DFT results

bare Ta(110), surface Ta atom (bonded to H and 10 Ta, and to C and Al of the adsorbate; level with the adsorbate-free surface's top heavy atom) beside reacted AlMe2(OiPr) (split into C5H12AlO (on Ta) and H (on Ta)), coverage 0.81 per nm² / r2SCAN+rVV10 (remark: other products may be lower) / internuclear distance of the tantalum-hydrogen bond 2.02 Å / smallest bond length d(Ta–Ta) 2.77 Å / max. Ta-Ta bond distance 3.40 Å / Ta–C bond length to the adsorbate 2.27 Å / Ta–Al bond length to the adsorbate 2.64 Å
clean c-TaN(100) with a distorted structure, surface Ta atom (bonded to H and 5 N; 0.7 Å below the adsorbate-free surface's top heavy atom; one of 2 alike) beside intact adsorbed SiH2(NHtBu)2, coverage 0.65 × 10¹⁴ cm⁻² / r2SCAN+rVV10 (remark: the thin slab distorts; the surface is metastable, as it has a lower form) / internuclear distance of the tantalum-hydrogen bond 2.01 Å / d_min(Ta–N) 2.17 Å / longest Ta–N bond 2.38 Å